Calculated properties

compound	space group	functional	remark	result
MgSc4Zr	#123	HSE06	-	electronic DOS in a window of about ±0.2 eV centered on the Fermi energy 1.119 states/eV per atom
CdInAsS	#160	LDA	without LO-TO splitting	highest optical phonon frequency at Γ 281 cm⁻¹